DFT results

monoclinic AlHTe (#12) was studied in r2SCAN+rVV10, where its calculated density equals 4.12 g/cm³, its energy above the convex hull of competing phases equals 17 meV/atom and its E_coh per atom equals 3.17 eV/atom.
trigonal Fe6InRh5O18 (iron indium rhodium oxide) (#143) was studied in r2SCAN+U, where its calculated density equals 6.56 g/cm³ and its energy above the convex hull of competing phases equals 20 meV/atom.
cubic barium chloride (#225) was studied in r2SCAN+rVV10, where its calculated density equals 3.57 g/cm³, its energy above the convex hull of competing phases equals 15 meV/atom and its E_coh per atom equals 4.63 eV/atom. Experiment gives BaCl2 (Pnma) a density of 3.87 g/cm³ and a cohesive energy of 312 kcal/mol.
Within rev-vdW-DF2, monoclinic R-31 (#4) is found to have a calculated density of 1.70 g/cm³ and an energy above the convex hull of competing phases of 226 meV/atom.
Within r²SCAN, orthorhombic SrSn2Se5 (strontium tin selenide) (#56) is found to have a calculated density of 5.29 g/cm³, an energy above the convex hull of competing phases of 44 meV/atom and an E_coh per atom of 3.49 eV/atom.
Within r2SCAN+U, monoclinic La3Mg4Sb5O21 (#5) is found to have a calculated density of 5.81 g/cm³ and an energy above the convex hull of competing phases of 46 meV/atom.
rhombohedral AlGeBi (#166) was studied in r2SCAN+rVV10, where its calculated density equals 6.23 g/cm³, its energy above the convex hull of competing phases equals 191 meV/atom, its E_coh per atom equals 3.26 eV/atom and its DOS at the Fermi level equals 0.50 per eV per atom.
Within SCAN, protoenstatite (magnesium metasilicate) is found to have a calculated density of 3.14 g/cm³. Experiment gives MgSiO3 (Pbcn) a density of 3.1 g/cm³ (protoenstatite, 293 K).
YNiO2 (C2/m) was studied in r2SCAN+U, where its calculated density equals 4.85 g/cm³.
Mo2CoAs3 (Pnma) was studied in r2SCAN+rVV10, where its calculated density equals 8.59 g/cm³, its energy above the convex hull of competing phases equals 58 meV/atom, its E_coh per atom equals 4.61 eV/atom and its DOS at the Fermi level equals 0.44 per eV per atom.
Within r²SCAN, monoclinic Li5(B2H7)2(BH4)3 (#14) is found to have a calculated density of 0.72 g/cm³, an energy above the convex hull of competing phases of 29 meV/atom and an E_coh per atom of 3.24 eV/atom.
triclinic BaCrHfO6 (barium chromium hafnium oxide) (#2) was studied in r²SCAN, where its calculated density equals 5.99 g/cm³, its energy above the convex hull of competing phases equals 76 meV/atom and its E_coh per atom equals 6.13 eV/atom.
Within r²SCAN, hexagonal Zr2Mn3Si (zirconium manganese silicide) (#194) is found to have a calculated density of 6.39 g/cm³, an energy above the convex hull of competing phases of 68 meV/atom, an E_coh per atom of 4.69 eV/atom and a DOS at the Fermi level of 0.62 per eV per atom.
Within r²SCAN, hexagonal FeNiGe (iron nickel germanide) (#194) is found to have a calculated density of 8.54 g/cm³, an energy above the convex hull of competing phases of 52 meV/atom, an E_coh per atom of 4.53 eV/atom and a DOS at the Fermi level of 0.47 per eV per atom.
triclinic Li2Zn6MnFeO8(CO3)2 (#1) was studied in r2SCAN+U, where its calculated density equals 4.37 g/cm³ and its energy above the convex hull of competing phases equals 42 meV/atom.
orthorhombic Y-Mg-Co compound YMgCo2 (#51) was studied in r²SCAN, where its calculated density equals 5.23 g/cm³, its energy above the convex hull of competing phases equals 20 meV/atom, its E_coh per atom equals 3.92 eV/atom and its DOS at the Fermi level equals 0.55 per eV per atom.